DFT results

With GGA-PBEsol, we obtain for Co2Si (space group P-62m) an E_f of -0.40 eV atom⁻¹. In the lab, Co2Si (Pnma) shows a formation enthalpy of -115 kJ/mol (298 K).
Calculations on TiSi3C4 (space group R3m, No. 160) with AM05 yield a conduction-band effective mass of 0.86 m_0.
Calculations on SnSi5Ge4 (space group Imm2, No. 44) with r2SCAN-L (remark: doubtful: it includes the strain energy of another functional's geometry) yield a mixing energy relative to SnGe9 and SnSi9 in the Imm2 structure of 24.57 meV/atom.
With revPBE0, we obtain for TlIn2RbSe4 (space group P-6m2, No. 187) a computed electronic band gap of 1.99 eV.
With HSE, we obtain for Al2ZnCuY (space group I4mm, No. 107) a computed electronic band gap of 0.00 eV.
With PET-OMat-S (machine-learned potential), we obtain for purple plague (AuAl2) (remark: without LO-TO splitting) a top zone-centre optical mode of 231 cm^-1.
Calculations on Ag2BaSi2 (space group I4/mmm, No. 139) (in the BaAg2Ge2 lattice) with optB86b-vdW yield a D(E) averaged from about 0.2 eV below to about 0.2 eV above E_F of 0.379 states/eV per atom.
With rVV10, we obtain for AlPSnS (space group P3m1) (remark: without LO-TO splitting) a top zone-centre optical mode of 363 cm^-1.
With RS-DDH, we obtain for AgTlSiSe4 (space group I-4) a computed electronic band gap of 1.30 eV.
Calculations on ZrZnCu (space group P-6m2) (on the lattice of ZrAuCu) with r²SCAN yield an in-plane ρλ product of 20.50 10⁻¹⁶ Ω m² and a (ρλ)_c of 5.738 10⁻¹⁶ Ω m².
With SCAN, we obtain for AlGa3N4 (space group Amm2, No. 38) (+1.5% [001] uniaxial strain) a computed electronic band gap of 2.51 eV. As measured, Al0.25Ga0.75N (alloy, amorphous) has an optical gap of 4.1 eV (film, from transmission cutoff near 300 nm, UV-visible transmission).
Calculations on Be4SeTe3 (space group P-4m2, No. 115) (at 4 gigapascals) with GGA-PBEsol (remark: without LO-TO splitting) yield a top zone-centre optical mode of 588 cm^-1.